HSE gives BaFeNiP2 [F222] (remark: doubtful: the cell isn't fully relaxed) a net magnetic moment μ of 0.2 μB/atom. r2SCAN+rVV10 predicts that triclinic C8H28F6N2O4V2 [P-1] (pressurized to 2 GPa) has a net magnetic moment μ of 0.0 μB/atom. r²SCAN gives orthorhombic CoNiAgCu [Pmm2] a net magnetic moment μ of 0.6 μB/atom. HSE gives Mn2O3 [R-3c] a net magnetic moment μ of 0.0 μB/atom. OFR2 predicts that cubic CeGa [Pm-3m] has a net magnetic moment μ of 0.4 μB/atom. GGA-PBEsol gives tetragonal YFeCd5 [P4/mmm] (constrained to the YFeIn5 lattice) a net magnetic moment μ of 0.0 μB/atom. GGA-PBEsol predicts that tetragonal NiCo5Al4 [P4/mmm] (pressurized to 5 GPa) has a net magnetic moment μ of 0.2 μB/atom. HSE predicts that tetragonal Ba2CaRuSe6 [I4/m] ((001) in-plane biaxial strain of +2.4%, no out-of-plane cell relaxation) has a net magnetic moment μ of 0.0 μB/atom. GGA-PBEsol predicts that B20 CrGe [P213] (at 9 GPa) has a net magnetic moment μ of 0.3 μB/atom. BEEF-vdW gives MnFeIr2Co2In2 [P-4m2] a net magnetic moment μ of 1.2 μB/atom. BLYP predicts that Mn2NiMg3 [P4/mmm] (on the lattice of Mn2NiAl3) has a net magnetic moment μ of 0.9 μB/atom. r2SCAN+rVV10 gives trigonal Ni3Nb2S8 [P-3m1] (remark: not the ground state) a net magnetic moment μ of 0.5 μB/atom. HSE gives CrFeIr2 [Pmmm] (+1% biaxial strain in the (001) plane) (remark: doubtful: the run may have ended in a false, metastable or unconverged electronic or spin state) a net magnetic moment μ of 1.0 μB/atom. OFR2 predicts that WCoFe6 [Fmmm] has a net magnetic moment μ of 1.0 μB/atom. GGA-PBEsol predicts that tetragonal MgFe2B2 [I4/mmm] (remark: not the ground state) has a net magnetic moment μ of 0.4 μB/atom. r²SCAN predicts that tetragonal FePb4 [P4/mcc] has a net magnetic moment μ of 0.5 μB/atom. GGA-PBEsol gives rhombohedral Ca2Co3P [R-3m] a net magnetic moment μ of 0.2 μB/atom. GGA-PBEsol gives hexagonal TmNiGe [P63/mmc] (constrained to the TmAuGe lattice) a net magnetic moment μ of 0.5 μB/atom. vdW-DF-C09 gives MoCu3Co2 [P-6m2] (on the lattice of MoRu3Co2) a net magnetic moment μ of 0.6 μB/atom. GGA-PBEsol gives MnV4Co2Pd [I4/mmm] a net magnetic moment μ of 0.6 μB/atom. GGA-PBEsol gives monoclinic Pb2V3O8 [C2/m] a net magnetic moment μ of 0.2 μB/atom. GGA-PBEsol gives tetragonal ReRh5Ni2 [I4/mmm] (pressurized to 8 GPa) a net magnetic moment μ of 0.0 μB/atom. GGA-PBEsol predicts that tetragonal Rh6CuNiAl4 [I4/mmm] (+1.2% (001) biaxial strain) has a net magnetic moment μ of 0.1 μB/atom. LDA predicts that tetragonal EuPd2Si2 [P4/nmm] has a net magnetic moment μ of 1.4 μB/atom. GGA-PBEsol gives orthorhombic Rh2Ni3 [Immm] (remark: doubtful) a net magnetic moment μ of 0.1 μB/atom. WC predicts that FeCoC [P2/m] (spins up-down-up-down) has a net magnetic moment μ of 0.0 μB/atom. GGA-PBEsol predicts that an ultrathin sheet of H2CoO2 (120° spin structure) has a net magnetic moment μ of 0.0 μB/atom. optB88-vdW gives triclinic C10H10FeN4O10 [P-1] (pressurized to 4.5 GPa) a net magnetic moment μ of 0.1 μB/atom. r²SCAN predicts that alpha-Sr2VO4 [I4/mmm] (-0.75% (001) biaxial strain) has a net magnetic moment μ of 0.1 μB/atom. HSE12s predicts that MnCoPd2Ni8 [P-1] (+2.4% biaxial strain in the (001) plane) has a net magnetic moment μ of 1.3 μB/atom. GGA-PBEsol gives tetragonal VAl2 [I4/mmm] (remark: not the ground state) a net magnetic moment μ of 0.2 μB/atom. GGA-PBEsol predicts that monoclinic Ir7Ni3 [C2/m] (+2.25% (001) biaxial strain) (remark: doubtful) has a net magnetic moment μ of 0.1 μB/atom.